DFT results

PW91 gives ordered Ge0.5Si0.5O2 (Cmmm) an average electron effective mass of 0.32 m_0.
DFT (PBEsol) gives PbGe11 (P3m1) a lowest zone-centre optic mode frequency (negative when imaginary) of 24.80 cm-1.
HSE06@PBE gives Si2GeO6 (C222) (+1.5% biaxial strain in the (001) plane) a calculated Eg (direct) of 6.611 eV.
DFT (PBEsol) predicts that ordered Ga0.5Al0.5Sb (P3m1) (+1.5% uniaxial strain along [11-20]) has a mean atomic volume of 29.1 Å³ per atom.
r2SCAN meta-GGA gives ordered MgS0.875Se0.125 (P3m1) (-1% uniaxial strain along [1-100]) a calculated Eg (direct) of 3.201 eV.
DFT (PBE) gives Ni3SO6 (R3) (remark: not the ground state) a lattice constant a of 4.951 Å, a cell parameter along the c axis of 13.45 Å, a ρ of 5.307 g/cm³, a ⟨dNN⟩ of 1.806 Å, a shortest center-to-vertex distance in the S coordination polyhedron of 1.638 Å and a longest S–X distance (X = first-shell neighbor) of 1.846 Å.
DFT (PBE) gives Mn2PCl (R3m) a lattice constant a of 3.703 Å, a cell parameter along the c axis of 18.09 Å, a ρ of 4.089 g/cm³ and a ⟨dNN⟩ of 2.515 Å.
DFT (PBE) predicts that PdPt2Ni2 (Imm2) (on the lattice of CoPt2Ni2) has a net magnetization of 0.47 μB/atom.